At the LAK ΔSCF on r2SCAN geometries level, a Zn atom (neighbours O at 2.07, 2.08, 2.11, 2.16 and 2.16 Å; nearest metal Zn at 2.71 Å; 3.2 Å from the defect) at interstitial H (charge +1; as a hydroxyl; nearest metals Zn at 2.4 Å, In at 2.7 Å, In at 2.9 Å, Zn at 2.9 Å and In at 2.9 Å) in amorphous InGaZnO4 (remark: not checked against measurements; a learned potential made the glass; includes a lasting rearrangement of the glass; without the cell's charged background, about 0.2 eV higher per unit of positive charge) shows a Zn 2p core-level binding energy shift relative to the Zn average in the defect-free film of 0.32 eV.